Simulation summary

a free-standing (100) slab of polar orthorhombic (Pca21) Hf0.5Zr0.5O2 with 6 cation layers (P ∥ c, alternating Hf/Zr planes, 4 H2O(ads)/26 Å² on each face) was studied in LDA on r2SCAN+rVV10 geometries (remark: not checked against measurements; some molecules are loosely bound and turn easily; sensitive to the arrangement of H), where its ΔE_vac (P+ surface minus P− surface) equals -0.25 eV.
a free-standing (101) film of 8 cation layers cut from polar orthorhombic (Pca21) HfO2 (polar axis c, with 2 × (O replaced by 2 F) on each face per 36 Å² cell) was studied in LDA on r2SCAN+rVV10 geometries (remark: not checked against measurements; it may have no barrier to the lower form; only metastable), where its ΔE_vac (P+ surface minus P− surface) equals -1.47 eV.